Al$_2$In$_4$Sr$_3$ in C2/m was studied in MACE-MPA-0 (machine-learned potential) (remark: without LO-TO splitting), where its top optical phonon equals 231 cm⁻¹.
Ru substituting for V in B-V2O5 in C2/c (1 in 8) was studied in PBEsol, where its net spin moment of the cell equals 3 μB.
A (100)-oriented surface of HgCaSrP$_2$ in Cmc2$_1$ (8.5 Å slab) was studied in sX-LDA, where its electron affinity equals 3.3 eV.
The neutral V$_\text{Zr}$ defect in Pd$_2$Zr in I4/mmm (27-site supercell) was studied in PBEsol, where its density of states within about 0.4 eV of the Fermi level equals 0.616 states/eV per atom.
Within r2SCAN, Zr6TiBi2 in P31m is found to have a lattice constant a of 7.838 Å and a lattice constant c of 3.930 Å.
The (10-10) surface of CsK2At3 in P-3m1 (18.1 Å film) was studied in HISS, where its ionization potential equals 5.3 eV.
A (100)-oriented surface of Ag$_3$Au$_4$Pd in I4/mmm (10.1 Å slab) was studied in HSE12s, where its density of states within about 0.2 eV of the Fermi level equals 0.193 states/eV per atom.
Within HSE06, a (100)-oriented surface of CuY$_2$Se in Cmcm (11.6 Å slab) is found to have a work function of 2.8 eV.
SrMg2Ag2Sn2 in R-3m was studied in PBEsol, where its bulk modulus equals 49 GPa.
Within HSE06, the (11-20) surface of CsInBiH in P3m1 (4.8 Å film) is found to have an electron affinity of 2.3 eV.
A (11$\bar{2}$0)-oriented surface of Ga$_6$PdPtBa$_2$ in R$\bar{3}$m (13.1 Å slab) was studied in HSE06 (remark: doubtful: the cells may differ in a second way, such as a distortion that only some of them made, so their differences needn't come from the stated change), where its density of states within about 0.2 eV of the Fermi level equals 0.238 states/eV per atom.
The Se$_\text{Zn}$ defect in stannite ZnCu$_2$SiTe$_4$ (site fraction 1/4) was studied in HSE06, where its calculated widest gap near the Fermi level equals 0.566 eV and its calculated gap between filled and empty levels equals 0.566 eV. Experimentally, undoped ZnCu2SiTe4 (stannite, I-42m) has a band gap of 1.47 eV (300 K, direct).